DFT results

crystal	space group	system	functional	remark	result
In2CuSn	P3m1	-	DFT (PBEsol)	doubtful: it includes the strain energy of another functional's geometry	heat of formation 0.11 eV atom⁻¹
CdTiPAs	R3m	-1% isotropic strain within the (0001) plane	DFT (PBEsol)	without LO-TO splitting	ω_max(Γ) 433 cm⁻¹
Ca4FeTaO8	Cmmm	-	SevenNet-l3i5 (machine-learned potential)	without LO-TO splitting	ω_max(Γ) 864 cm⁻¹
CaZn3O4	Amm2	-1% isotropic strain within the (010) plane	DFT-LDA	-	strain energy 1.651 meV per atom; average in-plane normal stress (+ tensile, − compressive) -2.040 GPa